Task: estimate the PBEsol ΔSCF on r2SCAN+rVV10 geometries result for a C atom (bonded to 3 H and C; one of 4 alike) of intact adsorbed SiH3(NiPr2) on clean Ge(100)-p(2×2) surface with asymmetric dimers (θ = 0.78 nm⁻²) (remark: its lab check passed, but had no case like this).
Answer: binding energy E$_b$ of the carbon 1s level with respect to the vacuum level of the surface without adsorbates (calibrated to one measured line) 290.06 eV

Q: What does r2SCAN ΔSCF on r2SCAN+rVV10 geometries give for a C atom (bonded to 3 H and C; C-C 1.53 Å; one of 3 alike) of intact adsorbed Hf(NEtMe)4 on fluorinated m-HfO$_2$($\bar{1}$11) slab with 18.3 F atoms per nm² of surface (θ = 0.76 nm⁻²) (remark: its lab check passed, but had no case like this; the surface is metastable, as it has a lower form; a bond of the surface opens)?
A: The binding energy E$_b$ of the carbon 1s level with respect to the vacuum level of the surface without adsorbates (calibrated to one measured line) is 290.94 eV.

Q: What does HSE06 ΔSCF on r2SCAN+rVV10 geometries give for a C atom (in C4H13N2OSn; bonded to 3 H and N; one of 4 alike) of the adsorbed product of the step O-Sn(NMe2)3* + H2O → O-Sn(NMe2)2(OH)* + HNMe2 (earlier: Sn(NMe2)4 binds at O-H and loses NMe2 as HNMe2) on hydroxylated wz-ZnO(0001) (5.6 μ-OH nm⁻²) (θ = 0.92 nm⁻²) (remark: its lab check passed, but had no case like this; the slab has an unscreened polarization field; the slab's own field lowers the top's lines by roughly 0.2 eV against the substrate's; the product may have lower forms)?
A: The binding energy E$_b$ of the carbon 1s level with respect to the vacuum level of the surface without adsorbates (calibrated to one measured line) is 288.72 eV.

Task: estimate the PBEsol ΔSCF on r2SCAN+rVV10 geometries result for a C atom (bonded to N and 3 C) of intact adsorbed Ta(NtBu)(NEt2)3 on bare α-Al2O3(0001) (coverage 0.73 per nm²) (remark: its lab check passed, but had no case like this; partly dissociated, with a bond stretched by over 18%).
Answer: binding energy E$_b$ of the carbon 1s level with respect to the vacuum level of the surface without adsorbates (calibrated to one measured line) 291.60 eV